DFT results

r2SCAN+U, Reuss's bound at 300 K predicts that inverse trirutile Cr2TeO6 has a Reuss-averaged bulk modulus at 300 K from r2SCAN with a Hubbard U correction of 212.2 GPa.
r2SCAN+U, Reuss's bound at 300 K gives CuFeO3 (space group R-3) a Reuss-averaged bulk modulus at 300 K from r2SCAN with a Hubbard U correction of 199.4 GPa.
r2SCAN+U, Reuss's bound at 300 K gives cubic Ba2NiUO6 (space group Fm-3m) a Reuss-averaged bulk modulus at 300 K from r2SCAN with a Hubbard U correction of 118.6 GPa.
r2SCAN+U+rVV10, Reuss's bound at 300 K gives triclinic Cu3MgV4O14 (space group P1) a Reuss-averaged bulk modulus at 300 K from r2SCAN with a Hubbard U correction of 57.1 GPa.
r2SCAN+U, Reuss's bound at 300 K gives rhombohedral MgNi4O8 (space group R-3m) a Reuss-averaged bulk modulus at 300 K from r2SCAN with a Hubbard U correction of 101.8 GPa.
Experimentally, MnFe2O4 (Fd-3m) has a bulk modulus of 185 GPa (spinel). r2SCAN+U, Reuss's bound at 300 K gives spinel MnFe2O4 a Reuss-averaged bulk modulus at 300 K from r2SCAN with a Hubbard U correction of 166.5 GPa.
r2SCAN+U+rVV10, Reuss's bound at 300 K gives monoclinic NaMn3Br8 (space group C2/m) a Reuss-averaged bulk modulus at 300 K from r2SCAN with a Hubbard U correction of 13.9 GPa.